DFT results

CeScS₃ (Pnma), absolute temperature 300 K / DFT-r2SCAN / cubic force at classical thermal amplitudes (% of harmonic) 17 / four-phonon scattering as a percentage of all scattering of heat-carrying phonons 12 / off-diagonal contribution to lattice thermal conductivity in percent 12
YNbN2 (P63/mmc), at 300 K / DFT-r2SCAN / cubic force at classical thermal amplitudes (% of harmonic) 10 / four-phonon scattering as a percentage of all scattering of heat-carrying phonons 9 / off-diagonal contribution to lattice thermal conductivity in percent 0.00
ZnSiAs₂ (R3m), absolute temperature 300 K / DFT-r2SCAN / cubic force at classical thermal amplitudes (% of harmonic) 18 / four-phonon scattering as a percentage of all scattering of heat-carrying phonons 11 / off-diagonal contribution to lattice thermal conductivity in percent 0.00
Be₂GeSiN₄ (I-4), absolute temperature 600 K / DFT-r2SCAN / cubic force at classical thermal amplitudes (% of harmonic) 15 / four-phonon scattering as a percentage of all scattering of heat-carrying phonons 4 / off-diagonal contribution to lattice thermal conductivity in percent 1
Y₃ScO₆ (Cmc2₁), absolute temperature 600 K / DFT-r2SCAN / cubic force at classical thermal amplitudes (% of harmonic) 21 / four-phonon scattering as a percentage of all scattering of heat-carrying phonons 13 / off-diagonal contribution to lattice thermal conductivity in percent 29
Sr₆Te₅Se (C2/m), absolute temperature 600 K / r²SCAN+rVV10 / cubic force at classical thermal amplitudes (% of harmonic) 28 / four-phonon scattering as a percentage of all scattering of heat-carrying phonons 18
CdI2-type NiO₂, absolute temperature 600 K / r²SCAN+U+rVV10 / cubic force at classical thermal amplitudes (% of harmonic) 16 / four-phonon scattering as a percentage of all scattering of heat-carrying phonons 7 / off-diagonal contribution to lattice thermal conductivity in percent 0.00
Bi2O2(SeO4) (Ccce), at 300 K / DFT-r2SCAN / cubic force at classical thermal amplitudes (% of harmonic) 15 / four-phonon scattering as a percentage of all scattering of heat-carrying phonons 17 / off-diagonal contribution to lattice thermal conductivity in percent 28
MgZn₂BeO₄ (I-42m), absolute temperature 600 K / DFT-r2SCAN / cubic force at classical thermal amplitudes (% of harmonic) 26 / four-phonon scattering as a percentage of all scattering of heat-carrying phonons 10 / off-diagonal contribution to lattice thermal conductivity in percent 4
CoMn₄O₈ (C2/m), absolute temperature 600 K / r²SCAN+U / cubic force at classical thermal amplitudes (% of harmonic) 20 / four-phonon scattering as a percentage of all scattering of heat-carrying phonons 8 / off-diagonal contribution to lattice thermal conductivity in percent 13
AgBiO2 (P21/m), at 300 K / r²SCAN+rVV10 / cubic force at classical thermal amplitudes (% of harmonic) 18 / four-phonon scattering as a percentage of all scattering of heat-carrying phonons 12 / off-diagonal contribution to lattice thermal conductivity in percent 5
KLa₂NbO₆ (C2/m), absolute temperature 300 K / DFT-r2SCAN / cubic force at classical thermal amplitudes (% of harmonic) 15 / four-phonon scattering as a percentage of all scattering of heat-carrying phonons 4 / off-diagonal contribution to lattice thermal conductivity in percent 11